Calculated properties

Within HSE06 on r2SCAN+rVV10 geometries, polar o-HfO2 with 6.25% of the cations replaced by Pr and 1.56% of the O sites left vacant as compensation (mechanically free, single SQS configuration Hf30Pr2O63, uniform polarization flip, spacer layers turn polar and polar layers turn into spacers) (remark: another path to the same state is lower; 4f levels left out) is found to have a theoretical electronic band gap (at the transition state) of 5.10 eV.
Within HSE06 on r2SCAN+rVV10 geometries, a (111) superlattice of perovskite CaTiO3 and CaZrO3 (3 and 1 cation planes in turn, stress-free, space group P21/c) (remark: not checked against measurements) is found to have a theoretical electronic band gap of 4.22 eV.
polar orthorhombic (Pca21) Hf0.5Zr0.5O2 with Y on 9.38% of the cation sites and V on 9.38% of the cation sites (stress-free, one Hf13Zr13Y3V3O64 SQS, homogeneous ferroelectric reversal along the tetragonal-mediated path) was studied in HSE06 on r2SCAN+rVV10 geometries (remark: the polar phase is strongly distorted), where its theoretical electronic band gap (at the transition state) equals 3.62 eV.
vacancy-compensated Lu-doped HfO2 (monoclinic, P21/c) with 6.25% Lu on cation sites and 1.56% vacancies on O sites (film constrained in plane to the (111) net of the polar phase, biaxially strained by 0%, own lowest-energy orientation, alloy modeled by one Hf30Lu2O63 SQS) was studied in HSE06 on r2SCAN+rVV10 geometries (remark: not checked against measurements; the monoclinic phase is strongly distorted), where its theoretical electronic band gap (counting any defect levels) equals 5.30 eV.
Within DD-PBE0 on r2SCAN+rVV10 geometries, perovskite BaZrO3 with 1 C for Zr in 8 formula units (stress-free, space group R3m) (remark: not checked against measurements; its symmetry isn't settled) is found to have a theoretical electronic band gap of 5.36 eV.
zinc blende GaN with Be on 16.7% of the cation sites and Hf on 16.7% of the cation sites (stress-free, one quasi-random Ga32Be8Hf8N48 cell) was studied in HSE06 on r2SCAN+rVV10 geometries (remark: this method missed its lab check), where its theoretical electronic band gap (counting any defect levels) equals 3.48 eV.
Within HSE06 on r2SCAN+rVV10 geometries, polar orthorhombic (Pca21) ZrO2 with Zn on 3.12% of the cation sites and compensating vacancies on 1.56% of the O sites ((001) film at 0% biaxial strain, one quasi-random Zr31ZnO63 cell, uniform polarization reversal through the tetragonal structure) is found to have a theoretical electronic band gap (at the transition state) of 5.37 eV.
the tetragonal (P42/nmc) phase of HfO2 with cation-site Y on 6.25% of cation sites and anion-site H on 3.12% of anion sites (zero stress, one Hf30Y2O62H2 special quasirandom structure (SQS)) was studied in r2SCAN+rVV10 (remark: not checked against measurements), where its theoretical electronic band gap (counting any defect levels) equals 4.89 eV.
Li/In co-doped rocksalt ZnO with 25% Li and 25% In on the cation sites (zero stress, one Zn24Li12In12O48 special quasirandom structure (SQS)) was studied in DFT (PBEsol) (remark: the same calculation in HSE06 missed its lab check), where its theoretical electronic band gap (counting any defect levels) equals 1.21 eV.
Within HSE06 on r2SCAN+rVV10 geometries, layered hexagonal (held flat) ZnS with Mg on 4.17% of the cation sites (stress-free, one quasi-random Zn46Mg2S48 cell) (remark: this method missed its lab check) is found to have a theoretical electronic band gap (counting any defect levels) of 2.63 eV.
Within HSE06 on r2SCAN+rVV10 geometries, non-polar orthorhombic (Pbcn) HfO2 with La on 6.25% of the cation sites, compensating vacancies on 1.56% of the O sites and uncompensated vacancies on 3.12% of the O sites (stress-free, one quasi-random Hf30La2O61 cell) (remark: not checked against measurements; an electronic state is unsure) is found to have a theoretical electronic band gap (counting any defect levels) of 0.99 eV.
Within HSE06 on r2SCAN+rVV10 geometries, Be/Ti co-doped rocksalt GaN with 4.17% Be and 4.17% Ti on the cation sites (zero stress, one Ga44Be2Ti2N48 special quasirandom structure (SQS)) (remark: this method missed its lab check) is found to have a theoretical electronic band gap (counting any defect levels) of 2.17 eV.
a bilayer of α-In2Se3-type Al2Se3 (fourfold side down) in AbBcA CaAbC stacking (sites lettered from the bottom, anions in capitals) was studied in rev-vdW-DF2 (remark: not checked against measurements; rough, as the gap is nearly or fully closed), where its theoretical electronic band gap equals 0.08 eV.
rock salt GaN with Sr on 4.17% of the cation sites and Ge on 4.17% of the cation sites (stress-free, one quasi-random Ga44Sr2Ge2N48 cell) was studied in HSE06 on r2SCAN+rVV10 geometries (remark: this method missed its lab check), where its theoretical electronic band gap (counting any defect levels) equals 1.50 eV.
zb-AlN:B,Gd with B on 12.5% and Gd on 12.5% of cation sites (zero stress, one Al36B6Gd6N48 special quasirandom structure (SQS)) was studied in DFT-LDA (remark: the same calculation in HSE06 missed its lab check; 4f levels left out), where its theoretical electronic band gap (counting any defect levels) equals 2.26 eV.
La+V co-substituted Hf0.5Zr0.5O2 with the tetragonal P42/nmc structure (cation-site fractions: 9.38% La, 9.38% V) (zero stress, one Hf13Zr13La3V3O64 special quasirandom structure (SQS)) was studied in HSE06 hybrid DFT (remark: not checked against measurements; the tetragonal cell is distorted, and is tetragonal only on average), where its theoretical electronic band gap (counting any defect levels) equals 4.00 eV.
Within HSE06 on r2SCAN+rVV10 geometries, BaTiO3 in the perovskite structure with 1 Ta and 1 N substituting for Ti and O, respectively, per 8 f.u. (most stable of the configurations tested, unstressed, monoclinic Cm) (remark: not checked against measurements) is found to have a theoretical electronic band gap of 3.12 eV.
Mg-Nb co-doped m-Hf0.5Zr0.5O2 (P21/c), 6.25 cat% Mg and 12.5 cat% Nb (zero stress, one Hf13Zr13Nb4Mg2O64 special quasirandom structure (SQS)) was studied in HSE06 on r2SCAN+rVV10 geometries (remark: not checked against measurements), where its theoretical electronic band gap (counting any defect levels) equals 4.57 eV.
a bilayer of α-In2Se3-type Ga2Te3 (fourfold side down) on α-In2Se3-type Ga2Te3 (fourfold side up) in AcBbA BaAcB stacking (sites lettered from the bottom, anions in capitals) was studied in HSE06 on r2SCAN+rVV10 geometries (remark: not checked against measurements; a layer's own planes slip at some shifts, so it may keep its form only by symmetry), where its theoretical electronic band gap equals 0.70 eV.
Within HSE06 on r2SCAN+rVV10 geometries, polar orthorhombic (Pca21) Hf0.75Zr0.25O2 with Sc on 6.25% of the cation sites and compensating vacancies on 1.56% of the O sites (stress-free, one quasi-random Hf23Zr7Sc2O63 cell, lowest unconstrained path found for polarization reversal in 32 formula units) is found to have a theoretical electronic band gap (at the transition state) of 5.11 eV.
zinc blende ZnO with Li on 8.33% of the cation sites and compensating vacancies on 4.17% of the O sites (stress-free, one quasi-random Zn44Li4O46 cell) was studied in DFT-LDA (remark: the same calculation in HSE06 missed its lab check), where its theoretical electronic band gap (counting any defect levels) equals 0.79 eV.
polar o-HfO2 with 12.5% of the cations replaced by Gd and 3.12% of the O sites left vacant as compensation (Hf28Gd4O62 SQS (one configuration), (111) film strained biaxially by 0%, collective polarization reversal, o-t-o path) was studied in HSE06 on r2SCAN+rVV10 geometries (remark: the tetragonal structure is distorted; 4f levels left out), where its theoretical electronic band gap (at the transition state) equals 5.60 eV.
antipolar o-Hf0.25Zr0.75O2 (Pbca) with 3.12% Mg cation substitution compensated by 1.56% vacancies on the O sublattice (zero stress, one Zr24Hf7MgO63 special quasirandom structure (SQS)) was studied in HSE06 on r2SCAN+rVV10 geometries (remark: not checked against measurements), where its theoretical electronic band gap (counting any defect levels) equals 5.25 eV.
perovskite BaTiO3 with 1 Ca for Ba and 1 Zr for Ti in 8 formula units (one quasi-random cell, stress-free, space group R3m) was studied in HSE06 on r2SCAN+rVV10 geometries (remark: not checked against measurements), where its theoretical electronic band gap equals 3.99 eV.